Relaxed structures from a DFT study of interstitial O near the interface of Si4O5N2 on Si(001)

They can include metastable forms and reference structures, such as a clean host or a free molecule. Learned potentials proposed many of the starting structures, and made any amorphous part.

A periodic cell (H6N22O55Si154, charge -1, net moment 1 μB), relaxed in r2SCAN:
237
Lattice="11.5491 0 0 0 11.5491 0 -0.5436 -0.5228 28.8671" pbc="T T T"
O 10.888 7.284 0.146
O 0.386 11.347 0.292
O 3.294 11.32 0.317
Si 10.29 11.408 0.487
Si 2.179 3.549 0.64
Si 9.282 3.836 0.559
O 5.125 6.015 0.583
Si 4.558 7.531 0.639
Si 4.938 11.243 0.609
Si 5.176 3.271 0.812
Si 9.447 7.446 0.987
Si 2.259 7.584 1.006
Si 1.836 11.347 1.112
Si 9.553 1.782 1.801
O 5.542 8.064 1.826
Si 5.454 5.226 2.025
Si 1.784 5.52 2.012
Si 9.545 9.573 1.952
Si 5.478 1.447 2.123
Si 1.829 1.822 2.225
Si 9.366 5.514 2.215
Si 5.527 9.656 2.271
Si 1.811 9.419 2.371
Si 7.576 1.715 3.254
Si 11.345 1.854 3.404
Si 7.378 5.597 3.406
Si 11.393 5.556 3.417
Si 7.608 9.647 3.38
Si 3.639 5.556 3.499
Si 11.332 9.452 3.506
Si 3.692 1.719 3.621
Si 3.684 9.564 3.729
Si 7.491 3.644 4.728
Si 7.492 7.604 4.695
Si 7.576 -0.071 4.81
Si 11.351 7.496 4.804
Si 11.358 11.445 4.778
Si 3.695 3.681 4.908
Si 11.373 3.7 4.851
Si 3.695 7.512 4.864
Si 3.639 11.445 5.045
Si 9.403 7.532 6.129
Si 1.666 -0.114 6.249
Si 9.471 -0.11 6.185
Si 1.743 3.681 6.23
Si 5.641 3.669 6.212
Si 9.411 3.697 6.158
Si 1.734 7.536 6.178
Si 5.637 7.556 6.178
Si 5.655 11.426 6.218
Si 5.65 5.627 7.546
Si 9.42 5.63 7.534
Si 1.711 9.476 7.531
Si 5.618 9.481 7.55
Si 9.444 9.479 7.506
Si 1.727 1.781 7.611
Si 5.628 1.766 7.595
Si 9.453 1.788 7.566
Si 1.748 5.63 7.568
Si 3.683 1.755 8.926
Si 7.54 1.76 8.947
Si 3.7 5.638 8.91
Si 7.536 5.636 8.943
Si 11.36 5.637 8.916
Si 3.651 9.5 8.871
Si 7.54 9.493 8.91
Si 11.36 9.49 8.9
Si 11.366 1.774 8.953
Si -0.16 -0.161 10.318
Si 3.668 -0.167 10.293
Si 7.531 -0.159 10.328
Si -0.171 3.699 10.276
Si 3.692 3.687 10.262
Si 7.533 3.692 10.272
Si -0.168 7.592 10.267
Si 3.667 7.6 10.253
Si 7.538 7.586 10.28
Si 1.769 3.646 11.623
Si 5.609 3.695 11.627
Si 9.453 3.667 11.61
Si 9.472 7.617 11.627
Si 5.59 7.678 11.61
Si 1.778 -0.178 11.704
Si 5.574 -0.157 11.678
Si 9.47 -0.149 11.686
Si 1.753 7.568 11.651
Si 1.733 5.585 12.939
Si 9.496 5.631 12.851
Si 5.555 5.717 12.85
Si 5.576 1.776 13.02
Si 9.468 1.785 13.039
Si 1.767 1.758 13.07
Si 1.831 9.451 13.106
Si 5.629 9.526 13.136
Si 9.469 9.498 13.08
Si 7.534 5.809 14.053
Si 3.672 5.6 14.233
Si -0.205 5.452 14.274
Si -0.172 1.71 14.441
Si 7.512 1.765 14.36
Si -0.133 9.407 14.411
Si 3.697 1.82 14.453
Si 7.583 9.649 14.524
Si 3.739 9.458 14.566
Si 7.333 3.89 15.286
Si -0.071 7.366 15.577
Si 7.559 7.575 15.609
Si -0.161 -0.241 15.801
Si 3.781 -0.083 15.849
Si -0.257 3.61 15.844
Si 3.612 3.83 15.764
Si 7.667 0.043 16.029
Si 3.757 8.077 16.578
Si 9.065 3.857 16.758
Si 5.623 4.5 16.795
Si 9.52 7.079 16.797
Si 1.765 0.177 17.012
H 1.676 1.675 17.013
Si 1.722 6.877 17.035
Si 5.784 6.858 16.966
Si 1.708 4.373 17.09
Si 5.677 0.009 17.323
N 9.307 5.421 17.414
Si 9.699 -0.062 17.469
O 3.639 9.229 17.74
O 8.287 2.78 17.791
O 6.058 4.024 18.34
O 5.725 10.256 18.293
N 5.63 1.421 18.398
N 9.811 7.602 18.438
O 1.327 7.69 18.409
O 9.493 10.198 18.437
O 10.225 1.103 18.527
O 6.332 6.928 18.511
Si 6.875 2.642 18.621
O 1.984 3.684 18.561
Si 9.717 5.975 18.963
Si 1.848 -0.122 19.335
Si 4.363 9.734 19.264
Si 9.401 8.913 19.428
N 3.568 -0.198 19.492
O 11.128 5.371 19.483
Si 4.526 1.212 19.749
Si 1.798 8.293 19.842
N 1.034 1.44 19.938
Si 7.159 7.026 19.895
Si 10.86 1.3 20.03
Si 1.918 2.975 20.029
O 3.368 8.539 20.009
N 7.829 8.611 20.003
N 1.145 9.961 20.047
O 7.378 2.32 20.12
N 8.49 5.87 20.128
N 3.474 2.434 20.549
O 5.387 9.594 20.609
O 7.55 -0.349 20.752
O 1.271 7.037 20.835
O 10.354 9.013 20.787
O 10.571 -0.014 20.917
O 10.132 2.486 20.883
Si 0.417 5.621 20.859
H 6.158 6.792 20.935
O 1.312 4.218 20.995
Si 6.94 9.703 20.96
Si 7.034 1.125 21.198
Si -0.122 10.19 21.173
N 5.358 1.065 21.316
Si 8.978 5.583 21.739
Si 3.873 1.523 22.033
H 2.907 0.419 22.067
N 10.704 5.775 22.055
Si 9.221 2.625 22.243
O 8.563 4.1 22.239
O 7.989 1.577 22.431
O 7.22 9.233 22.527
O 8.073 6.645 22.572
O 0.508 10.369 22.675
Si 7.184 7.8 23.27
O 5.606 7.372 23.365
O 10.15 2.417 23.547
O 3.929 1.998 23.604
H 1.278 4.75 23.723
Si 10.928 6.124 23.72
O 10.772 7.716 24.06
Si 0.986 10.877 24.155
H 7.031 4.396 24.32
N 0.836 5.439 24.317
O 3.194 8.073 24.335
O 2.496 -0.093 24.379
O 9.624 5.51 24.485
O 0.044 0.544 24.644
Si 4.675 7.495 24.675
Si 3.565 1.024 24.888
Si 10.469 1.658 24.929
N 7.803 7.752 24.886
N 0.851 9.468 25.12
N 7.076 4.953 25.163
Si 8.349 6.092 25.299
Si 10.879 8.737 25.321
O 4.898 0.266 25.414
O 4.56 6.021 25.389
O 9.765 9.902 25.415
Si 2.169 8.49 25.539
O 9.192 0.916 25.602
N 5.35 8.615 25.801
O 10.979 2.781 25.966
Si 1.326 5.541 25.964
Si 7.033 8.828 26.003
N 7.253 10.55 26.01
O 3.017 1.95 26.104
Si 5.705 5.143 26.164
O 1.788 7.067 26.226
Si 8.883 11.005 26.227
O 2.452 4.463 26.404
Si 5.916 -0.085 26.64
O 10.854 7.907 26.707
O 2.933 9.37 26.651
N 5.078 3.664 26.788
N 8.834 6.16 26.93
Si 3.384 3.274 26.997
N -0.023 5.25 27.004
Si 4.432 9.097 27.155
O 6.476 1.291 27.297
Si -0.419 3.609 27.334
O 6.264 6.026 27.421
Si 10.427 6.504 27.407
O 7.422 8.381 27.528
O 9.211 10.993 27.824
Si 6.06 2.746 27.918
Si 7.596 6.8 27.934
N 5.081 10.533 27.867
O 0.695 2.825 28.196
O 4.361 7.888 28.212
O 9.863 3.588 28.306
O 7.408 3.441 28.48
H 1.184 7.309 28.524
N 3.171 2.967 28.715

A periodic cell (H6N22O55Si154, charge -2), relaxed in r2SCAN:
237
Lattice="11.5491 0 0 0 11.5491 0 -0.5436 -0.5228 28.8671" pbc="T T T"
O 10.892 7.286 0.159
O 0.399 11.334 0.248
O 3.294 11.314 0.288
Si 10.306 11.409 0.489
Si 2.186 3.549 0.648
Si 9.279 3.828 0.566
O 5.137 6.011 0.569
Si 4.559 7.522 0.632
Si 4.934 11.246 0.619
Si 5.186 3.273 0.823
Si 9.45 7.445 1.01
Si 2.265 7.575 1.005
Si 1.839 11.341 1.093
Si 9.553 1.773 1.792
O 5.566 8.071 1.786
Si 5.464 5.227 2.022
Si 1.781 5.512 2.006
Si 9.547 9.581 1.95
Si 5.482 1.443 2.117
Si 1.828 1.814 2.209
Si 9.362 5.504 2.217
Si 5.537 9.654 2.264
Si 1.815 9.417 2.359
Si 7.58 1.714 3.236
Si 11.348 1.845 3.389
Si 7.376 5.599 3.403
Si 11.392 5.553 3.406
Si 7.614 9.643 3.373
Si 3.641 5.55 3.486
Si 11.338 9.445 3.499
Si 3.691 1.716 3.606
Si 3.691 9.553 3.714
Si 7.484 3.641 4.718
Si 7.501 7.602 4.697
Si 7.587 -0.072 4.8
Si 11.374 3.695 4.833
Si 11.353 7.489 4.802
Si 11.369 11.436 4.769
Si 3.694 3.677 4.895
Si 3.695 7.504 4.86
Si 3.65 11.436 5.028
Si 9.411 3.696 6.133
Si 9.411 7.523 6.127
Si 1.741 3.678 6.213
Si 5.639 3.67 6.2
Si 1.735 7.526 6.174
Si 5.64 7.551 6.17
Si 1.677 11.419 6.234
Si 5.663 11.42 6.204
Si 9.483 11.431 6.172
Si 9.466 1.79 7.533
Si 5.646 5.62 7.532
Si 9.431 5.617 7.517
Si 1.72 9.463 7.52
Si 5.624 9.477 7.534
Si 9.454 9.471 7.487
Si 1.732 1.774 7.582
Si 5.629 1.763 7.572
Si 1.747 5.617 7.556
Si 3.682 1.747 8.9
Si 7.555 1.759 8.905
Si 11.372 1.771 8.927
Si 3.7 5.628 8.902
Si 7.542 5.623 8.923
Si 11.362 5.62 8.91
Si 3.659 9.488 8.863
Si 7.552 9.488 8.889
Si 11.366 9.481 8.887
Si 3.692 3.669 10.245
Si 7.541 3.672 10.248
Si 3.673 7.585 10.246
Si -0.161 -0.159 10.291
Si 3.669 -0.169 10.27
Si 7.547 -0.152 10.284
Si -0.156 3.681 10.273
Si -0.163 7.581 10.253
Si 7.552 7.577 10.255
Si 5.593 -0.132 11.615
Si 1.78 3.649 11.62
Si 9.457 3.625 11.593
Si 5.617 3.668 11.593
Si 1.758 7.559 11.631
Si 9.48 7.599 11.61
Si 5.608 7.657 11.58
Si 1.771 -0.169 11.672
Si 9.473 -0.158 11.657
Si 9.52 5.595 12.815
Si 5.575 5.677 12.8
Si 1.768 5.589 12.939
Si 9.446 1.745 13.044
Si 5.558 1.761 13.01
Si 5.676 9.554 13.043
Si 1.757 1.754 13.055
Si 1.827 9.461 13.054
Si 9.479 9.493 13.053
Si 7.549 5.73 14.007
Si -0.191 5.434 14.256
Si 3.73 5.679 14.252
Si -0.181 1.698 14.432
Si 7.48 1.705 14.374
Si -0.125 9.421 14.39
Si 3.786 9.522 14.439
Si 3.673 1.849 14.453
Si 7.587 9.62 14.496
Si 7.322 3.834 15.281
Si -0.145 7.368 15.527
Si 7.617 7.52 15.519
Si 4.042 7.534 15.693
Si -0.194 -0.243 15.808
Si 3.728 -0.086 15.803
Si -0.276 3.595 15.832
Si 3.584 3.869 15.758
Si 7.61 -0.039 16.053
Si 9.055 3.833 16.748
Si 5.627 4.446 16.789
Si 9.49 7.056 16.762
Si 5.933 6.771 16.878
O 2.891 7.495 16.852
Si 1.734 0.144 17.037
H 1.715 1.64 17.096
Si 1.639 4.378 17.103
Si 1.426 6.859 17.137
Si 5.558 -0.069 17.303
N 9.291 5.399 17.421
Si 9.663 -0.053 17.467
O 8.287 2.745 17.799
O 5.305 10.082 18.206
O 6.016 3.931 18.345
N 5.629 1.31 18.446
N 9.698 7.614 18.415
O 1.031 7.785 18.437
O 10.22 1.103 18.539
O 6.313 6.978 18.473
O 9.462 10.229 18.476
Si 6.875 2.578 18.607
O 1.948 3.664 18.568
Si 9.676 5.991 18.953
Si 1.806 -0.079 19.383
Si 9.352 8.925 19.42
O 11.113 5.454 19.492
Si 4.363 9.898 19.539
N 3.523 -0.131 19.635
O 3.312 8.648 19.555
Si 4.512 1.286 19.798
Si 1.712 8.357 19.778
Si 7.125 7.042 19.868
Si 10.828 1.311 20.041
N 1.007 1.461 19.983
Si 1.888 3.009 20.046
N 7.771 8.648 20.027
O 7.368 2.302 20.12
N 8.461 5.895 20.133
N 1.145 9.995 20.13
N 3.453 2.496 20.581
O 7.505 -0.331 20.807
O 1.351 7.075 20.813
O 10.331 9.015 20.775
O 5.357 9.649 20.797
O 10.533 -0.004 20.933
O 10.111 2.502 20.891
Si 0.419 5.682 20.859
H 6.114 6.804 20.902
O 1.292 4.266 20.997
Si 6.96 9.715 21.065
Si 7.013 1.161 21.237
Si -0.17 10.201 21.212
N 5.335 1.13 21.36
Si 8.977 5.619 21.739
H 2.869 0.498 22.102
Si 3.846 1.589 22.078
N 10.707 5.835 22.052
O 8.579 4.133 22.243
Si 9.22 2.653 22.262
O 7.974 1.62 22.457
O 8.062 6.674 22.562
O 7.261 9.253 22.605
O 0.452 10.387 22.71
Si 7.192 7.797 23.317
O 5.607 7.399 23.363
O 3.913 2.04 23.646
O 10.155 2.426 23.553
H 1.213 4.7 23.747
Si 10.928 6.145 23.731
O 10.776 7.733 24.073
Si 0.971 10.894 24.186
H 7.054 4.372 24.335
N 0.835 5.45 24.312
O 3.198 8.082 24.328
O 2.486 -0.076 24.372
O 9.616 5.521 24.471
O 0.043 0.568 24.674
Si 4.677 7.502 24.686
Si 3.555 1.033 24.916
Si 10.457 1.675 24.949
N 7.806 7.741 24.916
N 0.851 9.478 25.131
N 7.08 4.949 25.164
Si 8.354 6.081 25.325
Si 10.878 8.749 25.341
O 4.892 0.262 25.407
O 4.571 6.02 25.375
O 9.765 9.915 25.41
Si 2.172 8.499 25.539
O 9.176 0.921 25.592
N 5.351 8.617 25.805
O 10.957 2.807 25.971
Si 1.328 5.543 25.967
Si 7.031 8.826 26.028
N 7.25 10.547 26.007
O 3.006 1.946 26.13
Si 5.707 5.138 26.168
O 1.786 7.074 26.207
Si 8.877 11.011 26.235
O 2.459 4.464 26.384
Si 5.91 -0.087 26.644
O 2.939 9.386 26.636
O 10.851 7.913 26.718
N 5.078 3.664 26.781
N 8.845 6.155 26.945
Si 3.384 3.281 27.015
N -0.016 5.258 27.006
Si 4.43 9.099 27.164
O 6.472 1.294 27.276
Si -0.412 3.618 27.353
O 6.275 6.035 27.406
Si 10.435 6.508 27.428
O 7.426 8.379 27.544
O 9.214 10.998 27.819
Si 6.063 2.745 27.923
N 5.084 10.53 27.865
Si 7.604 6.796 27.956
O 0.726 2.833 28.172
O 4.34 7.867 28.183
O 9.881 3.595 28.328
O 7.429 3.437 28.439
H 1.199 7.303 28.518
N 3.181 2.977 28.719

A periodic cell (H6N22O55Si154, charge -1, net moment 1 μB), relaxed in r2SCAN:
237
Lattice="11.5491 0 0 0 11.5491 0 -0.5436 -0.5228 28.8671" pbc="T T T"
O 10.919 7.283 0.17
O 0.408 11.343 0.28
O 3.307 11.319 0.313
Si 10.314 11.409 0.505
Si 9.299 3.827 0.568
O 5.148 6.015 0.588
Si 4.948 11.247 0.627
Si 2.196 3.553 0.669
Si 4.573 7.527 0.653
Si 5.192 3.272 0.836
Si 9.477 7.443 1.019
Si 2.277 7.58 1.018
Si 1.851 11.346 1.115
Si 9.57 1.778 1.808
O 5.57 8.069 1.821
Si 5.478 5.228 2.035
Si 1.797 5.52 2.026
Si 9.565 9.577 1.965
Si 5.493 1.445 2.135
Si 1.842 1.818 2.233
Si 9.389 5.502 2.224
Si 5.547 9.658 2.28
Si 1.826 9.42 2.376
Si 7.595 1.714 3.251
Si 11.361 1.85 3.409
Si 7.399 5.599 3.408
Si 11.41 5.554 3.427
Si 7.628 9.648 3.385
Si 3.658 5.555 3.502
Si 11.351 9.451 3.517
Si 3.705 1.717 3.627
Si 3.701 9.562 3.731
Si 7.508 3.643 4.722
Si 7.515 7.605 4.699
Si 7.599 -0.069 4.813
Si 11.366 7.494 4.814
Si 11.377 11.443 4.787
Si 3.709 3.68 4.91
Si 11.388 3.696 4.855
Si 3.708 7.51 4.87
Si 3.656 11.441 5.049
Si 9.42 7.529 6.136
Si 9.49 -0.11 6.192
Si 1.757 3.68 6.231
Si 5.661 3.669 6.2
Si 9.424 3.696 6.154
Si 1.748 7.532 6.185
Si 5.656 7.555 6.173
Si 5.675 11.425 6.215
Si 1.684 11.431 6.255
Si 5.672 5.62 7.528
Si 9.438 5.624 7.529
Si 1.728 9.471 7.534
Si 5.638 9.48 7.54
Si 9.459 9.476 7.504
Si 1.741 1.782 7.609
Si 5.645 1.77 7.582
Si 9.469 1.794 7.563
Si 1.761 5.624 7.57
Si 3.703 1.762 8.911
Si 7.553 1.764 8.936
Si 3.73 5.624 8.89
Si 7.551 5.632 8.934
Si 11.37 5.627 8.918
Si 3.674 9.496 8.864
Si 7.556 9.492 8.905
Si 11.373 9.485 8.9
Si 11.378 1.783 8.952
Si 3.71 7.579 10.222
Si -0.157 -0.156 10.305
Si 3.692 -0.158 10.269
Si 7.542 -0.155 10.313
Si -0.159 3.699 10.295
Si 3.707 3.686 10.254
Si 7.537 3.69 10.266
Si -0.154 7.583 10.264
Si 7.557 7.582 10.271
Si 1.792 3.665 11.627
Si 5.619 3.701 11.623
Si 9.446 3.656 11.615
Si 1.802 7.522 11.594
Si 9.482 7.614 11.623
Si 5.615 7.665 11.604
Si 1.795 -0.161 11.659
Si 5.59 -0.147 11.66
Si 9.472 -0.145 11.675
Si 9.488 5.626 12.845
Si 5.554 5.707 12.852
Si 1.777 1.764 13.046
Si 5.584 1.776 13.012
Si 9.448 1.77 13.05
Si 1.766 5.591 12.964
Si 1.912 9.426 12.969
Si 5.665 9.536 13.107
Si 9.487 9.508 13.069
Si 7.526 5.8 14.058
Si -0.02 9.363 14.246
Si -0.212 5.457 14.262
Si 3.706 5.684 14.313
Si -0.167 1.727 14.412
Si 3.701 1.83 14.434
Si 7.49 1.763 14.398
Si 3.752 9.46 14.509
Si 7.591 9.657 14.533
Si 7.329 3.892 15.313
Si -0.123 7.399 15.527
Si 7.52 7.58 15.604
Si 0.06 11.241 15.602
Si 3.783 -0.093 15.796
Si -0.267 3.623 15.839
Si 3.619 3.819 15.755
Si 3.734 7.488 15.876
Si 7.566 0.031 16.082
O 10.44 10.822 16.68
Si 9.067 3.91 16.773
Si 5.617 4.465 16.826
Si 9.476 7.167 16.796
Si 1.679 6.889 16.92
Si 1.822 0.211 16.995
H 1.799 1.708 17.024
Si 5.773 6.815 16.963
Si 1.697 4.388 17.053
Si 5.558 -0.022 17.335
N 9.292 5.495 17.414
Si 9.391 -0.07 17.706
O 8.3 2.83 17.834
O 1.337 7.832 18.235
O 5.35 10.145 18.269
N 5.616 1.373 18.447
O 6.023 3.978 18.387
O 6.255 6.994 18.531
N 9.694 7.713 18.461
O 10.156 1.089 18.602
Si 6.886 2.622 18.635
O 1.959 3.733 18.551
O 9.059 10.328 18.776
Si 9.665 6.061 18.958
Si 1.798 -0.039 19.341
O 11.103 5.501 19.461
N 3.512 -0.081 19.638
O 3.363 8.695 19.564
Si 9.243 8.933 19.554
Si 4.38 9.963 19.584
Si 1.757 8.39 19.682
Si 4.498 1.345 19.804
N 0.996 1.504 19.933
Si 7.056 6.987 19.943
Si 1.88 3.056 20.023
N 1.116 10.006 20.033
Si 10.824 1.33 20.078
O 7.393 2.273 20.127
N 8.455 5.899 20.135
N 7.694 8.574 20.191
N 3.435 2.546 20.583
O 1.317 7.131 20.699
Si 0.411 5.725 20.822
O 10.307 9.04 20.836
O 7.478 -0.338 20.923
O 10.112 2.518 20.929
H 6.049 6.637 20.947
O 5.315 9.705 20.882
O 10.587 0.019 20.989
O 1.282 4.312 20.969
Si 6.912 9.716 21.176
Si -0.139 10.198 21.204
Si 7 1.173 21.278
N 5.318 1.186 21.361
Si 8.987 5.642 21.744
N 10.719 5.867 22.041
H 2.835 0.555 22.102
Si 3.827 1.633 22.085
Si 9.212 2.678 22.293
O 8.583 4.162 22.258
O 7.952 1.664 22.492
O 8.077 6.702 22.566
O 7.213 9.275 22.718
O 0.554 10.346 22.676
O 5.618 7.358 23.394
Si 7.195 7.788 23.362
O 10.144 2.451 23.584
O 3.914 2.056 23.661
H 1.226 4.71 23.742
Si 10.94 6.154 23.73
O 10.784 7.739 24.078
Si 1.003 10.878 24.167
N 0.845 5.454 24.312
O 3.213 8.073 24.347
O 2.509 -0.078 24.383
H 7.065 4.358 24.363
O 9.63 5.525 24.475
O 0.042 0.546 24.608
Si 4.688 7.489 24.712
Si 3.572 1.036 24.927
Si 10.481 1.661 24.949
N 7.819 7.725 24.952
N 0.866 9.477 25.136
N 7.095 4.939 25.189
Si 8.372 6.068 25.346
O 4.915 0.273 25.416
O 4.579 6.014 25.414
Si 10.893 8.747 25.351
O 9.777 9.908 25.433
O 9.206 0.915 25.615
Si 2.183 8.492 25.553
N 5.365 8.613 25.825
O 11.022 2.77 25.98
Si 1.339 5.536 25.969
N 7.265 10.544 26.03
Si 7.046 8.822 26.053
O 3.021 1.936 26.152
Si 5.723 5.133 26.193
O 1.797 7.065 26.221
Si 8.892 11.007 26.252
O 2.466 4.454 26.392
Si 5.926 -0.085 26.655
O 10.87 7.904 26.725
O 2.946 9.375 26.657
N 5.088 3.658 26.804
Si 3.394 3.277 27.027
N -0.004 5.244 27.011
N 8.864 6.144 26.966
Si 4.441 9.099 27.177
O 6.49 1.292 27.3
Si -0.395 3.602 27.354
O 6.292 6.026 27.434
Si 10.455 6.5 27.437
O 7.44 8.375 27.571
O 9.225 10.996 27.84
Si 6.073 2.74 27.941
N 5.092 10.536 27.877
Si 7.622 6.79 27.973
O 0.723 2.829 28.21
O 4.363 7.878 28.213
O 9.874 3.57 28.3
O 7.426 3.439 28.48
H 1.216 7.302 28.528
N 3.187 2.98 28.738

A periodic cell (H6N22O55Si154, charge -1, net moment 1 μB), relaxed in r2SCAN:
237
Lattice="11.5491 0 0 0 11.5491 0 -0.5436 -0.5228 28.8671" pbc="T T T"
O 10.903 7.294 0.17
O 0.402 11.347 0.278
O 3.305 11.324 0.311
Si 10.308 11.417 0.497
Si 9.29 3.841 0.577
O 5.146 6.021 0.584
Si 4.57 7.532 0.646
Si 4.946 11.253 0.626
Si 2.193 3.556 0.654
Si 5.195 3.282 0.829
Si 9.46 7.452 1.015
Si 2.273 7.585 1.013
Si 1.847 11.35 1.11
Si 9.563 1.785 1.806
O 5.568 8.075 1.813
Si 5.472 5.236 2.033
Si 1.791 5.523 2.016
Si 9.555 9.585 1.96
Si 5.491 1.454 2.129
Si 1.838 1.824 2.224
Si 9.371 5.515 2.23
Si 5.542 9.662 2.278
Si 1.823 9.423 2.371
Si 7.589 1.721 3.254
Si 11.358 1.856 3.403
Si 7.386 5.607 3.416
Si 11.403 5.561 3.418
Si 7.621 9.653 3.385
Si 3.65 5.56 3.498
Si 11.345 9.454 3.508
Si 3.701 1.724 3.621
Si 3.697 9.563 3.728
Si 7.498 3.65 4.729
Si 7.507 7.611 4.704
Si 7.593 -0.064 4.812
Si 11.386 3.705 4.846
Si 11.363 7.498 4.809
Si 11.376 11.446 4.776
Si 3.706 3.686 4.906
Si 3.705 7.513 4.869
Si 3.655 11.446 5.041
Si 9.424 3.705 6.146
Si 9.419 7.533 6.133
Si 9.491 -0.107 6.181
Si 1.754 3.686 6.225
Si 5.65 3.676 6.21
Si 1.744 7.535 6.182
Si 5.649 7.559 6.18
Si 1.682 11.431 6.244
Si 5.67 11.428 6.215
Si 9.477 1.798 7.546
Si 5.659 5.628 7.544
Si 9.438 5.628 7.529
Si 1.727 9.474 7.529
Si 5.633 9.485 7.545
Si 9.462 9.481 7.498
Si 1.741 1.782 7.595
Si 5.639 1.771 7.585
Si 1.758 5.628 7.568
Si -0.165 1.781 8.94
Si 3.692 1.757 8.911
Si 7.565 1.768 8.916
Si 3.712 5.636 8.91
Si 7.552 5.632 8.936
Si 11.371 5.631 8.919
Si 3.666 9.499 8.868
Si 7.56 9.497 8.899
Si 11.375 9.49 8.896
Si -0.15 -0.152 10.301
Si 3.678 -0.161 10.278
Si 7.558 -0.142 10.295
Si -0.148 3.692 10.282
Si 3.701 3.679 10.254
Si 7.552 3.68 10.258
Si -0.153 7.59 10.263
Si 3.682 7.597 10.25
Si 7.562 7.586 10.265
Si 5.602 -0.123 11.626
Si 9.466 3.634 11.604
Si 1.788 3.662 11.631
Si 5.628 3.677 11.603
Si 1.768 7.568 11.643
Si 9.49 7.606 11.622
Si 5.616 7.667 11.589
Si 1.783 -0.161 11.683
Si 9.483 -0.15 11.668
Si 9.53 5.603 12.826
Si 5.587 5.686 12.806
Si 5.569 1.771 13.022
Si 1.779 5.599 12.952
Si 1.765 1.765 13.063
Si 9.458 1.754 13.052
Si 1.838 9.469 13.069
Si 9.491 9.501 13.063
Si 5.686 9.563 13.051
Si 7.559 5.739 14.013
Si -0.181 5.439 14.265
Si 3.745 5.687 14.258
Si -0.171 1.705 14.441
Si 7.492 1.712 14.382
Si -0.116 9.427 14.405
Si 3.8 9.533 14.448
Si 3.678 1.859 14.461
Si 7.598 9.63 14.501
Si 7.333 3.843 15.286
Si -0.141 7.372 15.537
Si 7.625 7.529 15.525
Si 4.053 7.544 15.703
Si -0.181 -0.235 15.819
Si 3.738 -0.076 15.814
Si -0.267 3.599 15.843
Si 3.593 3.879 15.768
Si 7.62 -0.029 16.064
Si 9.063 3.84 16.757
Si 5.638 4.451 16.797
Si 9.495 7.061 16.775
O 2.892 7.5 16.848
Si 5.942 6.78 16.889
Si 1.745 0.15 17.049
H 1.732 1.648 17.093
Si 1.647 4.382 17.118
Si 1.431 6.865 17.15
Si 5.566 -0.06 17.317
N 9.302 5.405 17.428
Si 9.674 -0.047 17.48
O 8.293 2.746 17.797
O 5.313 10.087 18.208
O 6.03 3.939 18.349
N 9.706 7.62 18.422
O 1.039 7.794 18.445
O 10.231 1.111 18.544
N 5.637 1.32 18.452
O 6.327 6.983 18.478
O 9.469 10.231 18.478
Si 6.886 2.584 18.616
O 1.959 3.665 18.575
Si 9.686 5.997 18.964
Si 1.816 -0.072 19.398
Si 9.361 8.931 19.431
O 11.125 5.462 19.498
Si 4.373 9.904 19.545
N 3.534 -0.124 19.639
O 3.322 8.655 19.555
Si 4.521 1.294 19.809
Si 1.722 8.364 19.788
Si 7.135 7.048 19.88
N 1.017 1.467 19.99
N 7.779 8.654 20.034
Si 10.838 1.317 20.051
O 7.382 2.307 20.126
Si 1.899 3.014 20.058
N 8.471 5.901 20.142
N 1.156 10.002 20.139
N 3.463 2.502 20.591
O 7.515 -0.324 20.811
O 1.361 7.082 20.819
O 10.342 9.021 20.781
O 5.367 9.656 20.801
O 10.54 0 20.936
O 10.122 2.509 20.899
Si 0.429 5.689 20.868
H 6.119 6.809 20.907
O 1.301 4.272 21.002
Si 6.97 9.722 21.073
Si 7.026 1.166 21.246
Si -0.16 10.208 21.222
N 5.348 1.138 21.367
Si 8.987 5.626 21.75
H 2.883 0.503 22.111
Si 3.859 1.596 22.09
N 10.717 5.843 22.06
Si 9.231 2.66 22.271
O 8.588 4.139 22.251
O 7.986 1.625 22.464
O 8.071 6.683 22.569
O 7.27 9.261 22.613
O 0.46 10.397 22.72
Si 7.201 7.805 23.327
O 5.616 7.407 23.375
O 10.167 2.434 23.562
O 3.926 2.046 23.657
Si 10.939 6.152 23.741
H 1.227 4.71 23.757
O 10.786 7.74 24.084
Si 0.98 10.903 24.197
H 7.059 4.382 24.345
N 0.845 5.457 24.323
O 3.208 8.092 24.341
O 2.496 -0.068 24.383
O 9.626 5.528 24.48
O 0.052 0.576 24.687
Si 4.686 7.51 24.696
Si 3.565 1.039 24.927
N 7.816 7.748 24.926
Si 10.466 1.682 24.958
N 0.86 9.487 25.143
N 7.09 4.956 25.176
Si 8.364 6.087 25.333
O 4.901 0.27 25.421
O 4.579 6.029 25.388
Si 10.888 8.757 25.352
O 9.774 9.922 25.424
O 9.184 0.929 25.602
Si 2.182 8.507 25.551
N 5.362 8.624 25.819
O 10.961 2.814 25.985
Si 1.339 5.552 25.976
Si 7.042 8.834 26.038
N 7.259 10.555 26.02
O 3.016 1.953 26.142
Si 5.716 5.147 26.177
O 1.796 7.082 26.221
Si 8.886 11.019 26.243
O 2.467 4.472 26.4
Si 5.921 -0.079 26.654
O 10.861 7.923 26.731
O 2.947 9.39 26.654
N 5.087 3.672 26.795
Si 3.394 3.288 27.023
N -0.005 5.266 27.018
N 8.855 6.161 26.955
Si 4.441 9.107 27.174
O 6.482 1.302 27.293
Si -0.404 3.628 27.362
O 6.282 6.04 27.421
Si 10.445 6.516 27.436
O 7.437 8.387 27.556
O 9.222 11.01 27.831
Si 6.074 2.754 27.93
N 5.094 10.54 27.879
Si 7.612 6.802 27.962
O 0.728 2.836 28.187
O 4.358 7.883 28.206
O 9.893 3.611 28.345
O 7.436 3.445 28.46
H 1.207 7.313 28.527
N 3.189 2.985 28.732
